At the r²SCAN+rVV10 level, a free-standing (001) film of 6 cation layers cut from polar orthorhombic (Pca21) ZrO2 (polar axis c, with 2 HCl taken up on each face per 27 Å² cell, faces named by its polarization as cut) (remark: not checked against measurements; the film left that phase as it relaxed, and what it became depends on the search; sensitive to the arrangement of H; the k-mesh can miss a band edge) shows an ionisation potential at the positive polar surface of 8.04 eV, an ionization potential (IP) of the negative polar face of 8.05 eV, an EA of the positively polarized surface of 4.26 eV, an electron affinity (negative polarization face) of 4.26 eV and a calculated E_gap (counting any surface states) of 3.79 eV.
According to LAK on r²SCAN geometries, a Zn atom (bonded to 5 O; to 4 O without the defect; 3.63 Å from the defect) at interstitial H (charge -1; as H on metal; nearest metals Zn at 1.7 Å, Ga at 1.8 Å, Zn at 2.2 Å, Ga at 2.9 Å and Ga at 3.1 Å) in amorphous InGaZnO4 of low density (5.53 g/cm³) (remark: such values missed their lab check; a learned potential made the glass; usually not the lowest form at this charge) has a ⁶⁷Zn C_Q of -25.4 MHz.
According to r²SCAN+rVV10, adsorbed SiH3(NiPr2) on clean InP(110) (coverage 0.68 per nm², intact) has an E_def(surface) of 0.26 eV, a deformation energy of the adsorbate of 0.28 eV, an adsorbate-slab interaction energy, excluding deformation energies of -1.40 eV and a nonlocal correlation contribution to the adsorption energy (dispersion) of -0.54 eV.
At the r2SCAN level, an O atom (bonded to 1 In and 2 Ga; 1.79 Å from the defect) at interstitial H (charge +1; as a hydroxyl; nearest metals Ga at 2.3 Å, Zn at 2.5 Å, In at 2.5 Å, Ga at 2.6 Å and Zn at 2.9 Å) in amorphous multicomponent oxide with In, Ga and Zn cations in a mole ratio of 2:1:2 (remark: not checked against measurements; a learned potential made the glass; without the cell's charged background, about 0.2 eV higher per unit of positive charge; with the core hole its sign may differ) shows an initial-state contribution to the O 1s binding energy shift from the average over O atoms in the defect-free film of 0.31 eV and an O 1s binding energy shift in the initial-state approximation, relative to the same atom without the defect of 0.15 eV.
At the r2SCAN level, an O atom (bonded to 3 In and 1 Zn; 3.37 Å from the defect) at an O vacancy holding one H (charge +1; as H on metal; the missing O was bonded to 3 In and 1 Zn; nearest metals In at 2.0 Å, In at 2.2 Å, Zn at 2.3 Å, In at 2.4 Å and Zn at 3.2 Å) in amorphous multicomponent oxide with In, Ga and Zn cations in a mole ratio of 4:1:1 (remark: such values missed their lab check; a learned potential made the glass; the sign means little, as η is near 1) shows a C_Q (e²qQ/h) of ¹⁷O of 1.75 MHz and a η_Q of 0.91.
According to r2SCAN, the germanium–vacancy pair moving on the silicon sublattice in 4H-silicon carbide (path: the lowest for long-range travel within one plane, charge -2) (remark: the pair may not be bound; not checked against measurements) has a migration energy of 3.09 eV.
At the PBEsol level, Zr5ZnSn3 (space group No. 193) (r2SCAN structure) shows a G/A (ballistic) across (0001) of 0.521 ×10¹⁵ S/m², a G/A (ballistic) across (10-10) of 0.221 ×10¹⁵ S/m², a G/A (ballistic) across (11-20) of 0.225 ×10¹⁵ S/m² and a G/A (ballistic) across (10-11) of 0.447 ×10¹⁵ S/m².
According to scalar-relativistic CCSD(T), a pair of neutral In and Os atoms in vacuum (lowest electronic state found, classical scattering by the repulsive part of the potential, by centre-of-mass energy) (remark: not checked against measurements; less sure, as one determinant describes the pair poorly) has a transport cross-section σ_tr at E = 100 eV of 5.56 Å² and a transport cross-section σ_tr at E = 300 eV of 3.61 Å².
According to LDA + Landauer transport, the Σ13 (320)[001] symmetric tilt grain boundary in fluorite CoSi2 (remark: the same calculation in r2SCAN missed its lab check on pure metals' clean boundaries; a lower structure may exist; may depend on the cell's size; its magnetic state is unsure) has a spin-resolved specific resistance (spin up) of 4.13 fΩ m² and a spin-down resistance-area product of 4.13 fΩ m².
At the r²SCAN+rVV10 level, the reaction CH3* → CH2* + H* (decomposition of an adsorbed fragment; the group's H moves to a surface N atom that is three or more bonds from its site, and its C atom bonds to a surface Ga atom that is two bonds from its site) at two bonded surface atoms (Ga-CH3 and N-H) on otherwise clean (10-10)-oriented GaN surface (1.32 nm² cell) (remark: not checked against measurements) shows a reaction energy (negative = exothermic) of 0.16 eV.
According to harmonic transition-state theory on RPBE//rev-vdW-DF2, the reaction AlHI2* → AlHI* + I* on Al-terminated Al3Ta(110) has a log₁₀ of the forward rate constant k_f (s⁻¹) at 200 °C of 6.8, a log₁₀ of the forward rate constant k_f (s⁻¹) at 300 °C of 7.8, a log₁₀ of the forward rate constant k_f (s⁻¹) at 400 °C of 8.5, a base-10 logarithm of the per-site reverse rate constant in s⁻¹ at 300 °C and unit coverages of 10.9 and a reactive sticking coefficient at 300 °C (log10) of 0.0.
According to transition-state theory on rev-vdW-DF2//r²SCAN+rVV10, the reaction HfI4 → HfI3* + I* on Co (0001), bare (0.84 nm² cell, gas at 10 Pa) (remark: this method missed its lab check on sticking probabilities; the product can fall back, so it assumes a further step that takes 1 s) has a log10(r_net / s⁻¹) per site at 150 °C, competing reactions neglected of -1.3, a log10(r_net / s⁻¹) per site at 250 °C, competing reactions neglected of -1.1, a log10(r_net / s⁻¹) per site at 350 °C, competing reactions neglected of -0.9 and a log10(r_net / s⁻¹) per site at 450 °C, competing reactions neglected of -0.8.
According to r2SCAN, an In atom (bonded to 7 O; to 6 O without the defect; 2.81 Å from the defect) at interstitial H (charge -1; as a hydroxyl; nearest metals Zn at 2.4 Å, In at 2.7 Å, In at 2.8 Å, Ga at 2.9 Å and In at 3.1 Å) in amorphous In-Ga-Zn oxide (In:Ga:Zn = 2:2:1) (remark: such values missed their lab check, which had only other elements; a learned potential made the glass; metals trap two of the electrons, and in HSE06 such forms are almost never as stable as charge +1) has a ¹¹⁵In NQCC (C_Q) of 159 MHz and a η_Q of 0.62.
According to r²SCAN+rVV10, a cubic HfO2 (111) slab model (space group P-43m, 5 cation layers, no substrate) (with 2 H2O taken up on each face per 44 Å² cell) (remark: not checked against measurements; the film left that phase as it relaxed, and what it became depends on the search; sensitive to the arrangement of H) has an effective coordination number (ECN) in cation layer 1, counting from the face with higher E_vac of 6.3, an effective coordination number (ECN) in cation layer 2, counting from the face with higher E_vac of 6.5, an effective coordination number (ECN) in cation layer 3, counting from the face with higher E_vac of 6.5, an effective coordination number (ECN) in cation layer 4, counting from the face with higher E_vac of 6.3 and an effective coordination number (ECN) in cation layer 5, counting from the face with higher E_vac of 6.0.
According to r2SCAN, polar orthorhombic (Pca21) HfO2 with Al on 12.5% of the cation sites and compensating vacancies on 3.12% of the O sites, with the dopants clustered on neighbouring sites (stress-free, Hf28Al4O62 cell, uniform polarization reversal through the tetragonal structure) (remark: the same calculation in r2SCAN+rVV10 missed its lab check; the tetragonal structure is distorted; real films switch at far lower fields) has an intrinsic coercive field from max. dE/dP along the path, forward switching of 28.4 MV/cm and an intrinsic coercive field from the maximum slope of the switching path, backward of 23.8 MV/cm.
At the HSE06 level, a silicon–vacancy defect pair (Si_Al–V_Al) in theta-alumina (space group No. 12) (in its lowest form at each charge) (remark: not checked against measurements) shows a ΔE_f (q = -2, E_F = E_VBM) at a hydrostatic volume change ΔV/V_0 = -1.5% of -57 meV, a ΔE_f (q = -2, E_F = E_VBM) at a hydrostatic volume change ΔV/V_0 = +1.5% of 42 meV, a formation enthalpy change of the defect in charge state -2 with -2% equibiaxial strain in the (001) plane, Fermi energy at the valence-band edge of -388 meV, a formation enthalpy change of the defect in charge state -2 with +2% equibiaxial strain in the (001) plane, Fermi energy at the valence-band edge of 240 meV, a ΔE^f (q = -2, E_F = E_v, σ ∥ [100], ε = -1%) of 79 meV and a ΔE^f (q = -2, E_F = E_v, σ ∥ [100], ε = +1%) of -91 meV.
At the HSE06 ΔSCF on r²SCAN+rVV10 geometries level, a surface O atom (bonded to Si, and to Hf of the adsorbate; level with the adsorbate-free surface's top heavy atom; one of 2 alike) beside the adsorbed product of the step O-H* + O-Hf(NEtMe)3* → (O)2Hf(NEtMe)2* + HNEtMe (earlier: Hf(NEtMe)4 binds at O-H and loses NEtMe as HNEtMe) on hydroxylated α-cristobalite SiO2(101) (single silanols, 4.9 OH/nm²) (coverage 0.61 per nm²) (remark: its lab check passed, but had no case like this; the product may have lower forms) shows an O 1s binding energy (referenced to the vacuum level of the adsorbate-free surface, calibrated to one measured line) of 536.96 eV and an O 1s chemical shift referenced to the substrate's own O 1s line of -0.99 eV.
At the HSE06 level, Mg on Mo's site in 2H-MoS2 (space group P63/mmc) (remark: the carriers may be the host's own) shows a (−/2−) thermodynamic transition level above the valence band edge of 0.89 eV and a (−/2−) thermodynamic transition level below the conduction band edge of 0.56 eV.
According to r2SCAN, an O atom (bonded to 2 In and 1 Zn; 2.39 Å from the defect) at interstitial H (charge +1; as a hydroxyl; nearest metals Zn at 2.5 Å, Zn at 2.6 Å, In at 2.7 Å, In at 3.0 Å and Zn at 3.3 Å) in amorphous multicomponent oxide with In, Ga and Zn cations in a mole ratio of 5:1:6 (remark: such values missed their lab check; a learned potential made the glass) has a C_Q (e²qQ/h) of ¹⁷O of 4.39 MHz and a η_Q of 0.52.
According to ωB97M-V//ωB97X-D3(BJ), gaseous Mo(CO)(NO) (name: carbonyl(nitrosyl)molybdenum) (remark: not checked against measurements; the double hybrid and the other functionals disagree; spin-contaminated; not a one-electron transition, so may not be a spectrum's first strong band) has a vertical detachment energy of the anion of 1.20 eV.
At the ωB97M-V//ωB97X-D3(BJ) level, the gas-phase dissociation SnCl4(thf) → SnCl4 + THF (thf: tetrahydrofuran) (remark: not checked against measurements) shows a ΔE_diss(0 K) of 0.58 eV.
According to HSE06, Al adatom on freestanding monolayer 1T-PtS2 (remark: the same atoms are lower as another defect; such sites, shapes and spins missed their lab check) has a μ_spin, net, at charge +2 of 1 Bohr magnetons, a separation between the Al atom and its closest neighbour, S, for q = +2 of 2.42 Å, a height of the Al atom above the outermost atomic plane (q = +2) of 1.41 Å, a Bader charge of Al for the defect in charge state +2 of 1.61 e, a μ_spin, net, at charge +1 of 0.0 Bohr magnetons and a separation between the Al atom and its closest neighbour, S, for q = +1 of 2.77 Å.
According to r²SCAN+rVV10, a stack of MoSe2, WSe2 and WSe2 (bottom to top) in AbA CaC BcB stacking (sites lettered from the bottom, anions in capitals, strained to a common lattice) (remark: not checked against measurements) has a contribution of layer 2 from the bottom to the conduction band minimum of 0.00 % and a contribution of layer 3 from the bottom to the conduction band minimum of 0.00 %.
According to rev-vdW-DF2, platinum (111) substrate carrying an adsorbed layer of atomic oxygen (1.29 nm² cell) has an E_f per adsorbate at 0.8 nm⁻² (average, referenced to O2(g)) of -1.35 eV, an E_f per adsorbate at 2.3 nm⁻² (average, referenced to O2(g)) of -1.30 eV, an E_f per adsorbate at 4.7 nm⁻² (average, referenced to O2(g)) of -1.17 eV, an E_f per adsorbate at 7.0 nm⁻² (average, referenced to O2(g)) of -1.02 eV, an E_f per adsorbate at 9.3 nm⁻² (average, referenced to O2(g)) of -0.85 eV and an E_f per adsorbate at 14.8 nm⁻² (average, referenced to O2(g)) of -0.31 eV.
At the rev-vdW-DF2//r²SCAN+rVV10 level, the reaction [C2H3O2]* + Ru(EtCp)2 → EtCp* + [C2H3O2]Ru(EtCp)* (Ru(EtCp)2 = bis(ethylcyclopentadienyl)ruthenium) at a full inhibitor layer of acetic acid (bound by AcOH → C2H3O2* + ½ H2; 5.6 per nm²) on bare TiN(100) (1.78 nm² cell) (remark: not checked against measurements; from a constrained structure, not a true saddle) shows an E_TS − E(separated reactants) of 4.72 eV and an E_a from the adsorbed state of 5.20 eV.
According to RPBE//rev-vdW-DF2, SiClN(C(CH3)(NCH3))(CH3)* + Cl* formation from SiCl2N(C(CH3)(NCH3))(CH3)* on (100)-oriented, Co/Si-terminated CoSi has an activation energy (E_a) relative to the adsorbed reactant state of 0.79 eV.
According to RPBE-D3//r²SCAN+rVV10, H2S adsorbed on fluorinated hexagonal La2O3(0001), with 15.0 F per nm² (coverage 0.83 per nm², intact) (remark: not checked against measurements; one of several forms of this termination; the surface is metastable, as it has a lower form) has an E_ad (negative values indicate attraction to the surface) of -0.41 eV.
At the rev-vdW-DF2//r²SCAN+rVV10 level, the reaction [C4H9S]* + HfI4 → I* + [C4H9S]HfI3 at a full inhibitor layer of butanethiol (bound by BuSH → C4H9S* + ½ H2; 5.7 per nm²), less one molecule per cell, on Ru (0001), bare (1.57 nm² cell) (remark: not checked against measurements; a lower path may exist; from a constrained structure, not a true saddle; the top may be a constrained point on the way into the layer) shows an E_TS − E(separated reactants) of 1.28 eV.
At the RPBE on r²SCAN+rVV10 geometries level, an orthorhombic (Pca2_1) HfO2(001) ferroelectric capacitor with W(110) electrodes at zero bias (8 cation planes thick, bcc W strained to fit the film, abrupt single-domain model, polarization counted from cubic fluorite) (remark: the same calculation in r2SCAN+rVV10 missed its lab check; includes any change in the interface's bonding) shows a ferroelectric modulation of the electron barrier height (polarisation away from minus towards the electrode) of -0.26 eV.
At the r²SCAN+rVV10 level, a surface Rh atom (bonded to H and 9 Rh, and to C of the adsorbate; level with the adsorbate-free surface's top heavy atom) beside intact adsorbed Ta(NMe2)5 on bare (111)-oriented rhodium surface (coverage 1.01 per nm²) (remark: at best metastable, as a reacted form is lower) shows a Rh–H bond length of 1.91 Å, a minimum Rh–Rh bond length of 2.61 Å, a length of the longest rhodium–rhodium bond of 2.76 Å and a substrate–adsorbate bond distance d(Rh–C) of 2.45 Å.
At the r2SCAN level, Ti at the Mo(110)/N-terminated wurtzite AlN(000-1) coincidence interface (one solute atom per 0.84 nm², matched at 6:5 surface cells, rotated by 19.5°, AlN strained by 1.4% and -0.6%) (remark: not checked against measurements; an idealized interface, with no sites tried inside the AlN) shows a ΔE_seg (free surface) for a solute moving from a bulk Mo substitutional site onto the Mo fracture surface, negative if bound of -0.08 eV.
At the ωB97M-V//ωB97X-D3(BJ) level, the gas-phase dissociation IrCp(CO)(N2)⁻ (in loosely held pieces) → Ir(CO)(N2) + Cp⁻ (remark: not checked against measurements) shows a dissociation energy D_0 of 1.92 eV.